Simulation summary

formula	symmetry	case	theory	remark	result
triclinic Cu2InAlS3Se	P1	-	HSE06	-	computed band gap 1.9 eV
IrPt2Al2	P-3m1	at 5 GPa	r2SCAN	-	cell volume per atom 15 Å^3/atom
orthorhombic InGaAl3N5	Imm2	-	PET-OMAD-S (machine-learned potential)	without LO-TO splitting	ω_max(Γ) 775 1/cm
tetragonal AgInBr4	I-4	P = 3 GPa	HSE06	without LO-TO splitting	ω_max(Γ) 235 1/cm